LAK on r2SCAN geometries run on amorphous InGaZnO4 of low density (5.53 g/cm³), O atom (bonded to 2 Ga and 1 Zn at 1.82 to 2.01 Å), defect-free, quenched sample 6 (remark: such values missed their lab check; a learned potential made the glass) finished: ¹⁷O quadrupole coupling constant (C_Q) = 4.43 MHz